Computed values

## Si3Ge (P-4m2) doped with tin to 2.5×10²⁰ cm⁻³ (0.694% of the silicon sites), ordered alloy, periodic array of neutral dopants, site beside 2 Si and 2 Ge, at the undoped r2SCAN lattice, a competing form, moved to the site beside 4 Si, site symmetry -42m
r2SCAN results
remark: not checked against measurements
energy relative to the preferred form with site symmetry mm2: 0.09 eV
⟨d_NN⟩ around Sn: 2.536 Å
Sn off-center displacement: 0.00 Å